Simulation summary

| crystal | symmetry | system | functional | remark | principal ²⁹Si hyperfine value (smallest in size) [MHz] | principal ²⁹Si hyperfine value (middle in size) [MHz] | principal ²⁹Si hyperfine value (largest in size) [MHz] |
|---|---|---|---|---|---|---|---|
| diamond cubic Si | No. 227 | Pt–C defect pair (Pt<sub>Si</sub>–C<sub>i</sub>), charge +1, spin 1/2, about Cs symmetry, nucleus: Si with 4 Si at 2.34 to 2.36 Å, 3.19 Å from the atom with the most spin, mean of 2 alike | HSE06 hybrid DFT | the isotropic part lacks core polarization | -31.3 | -32.4 | -45.1 |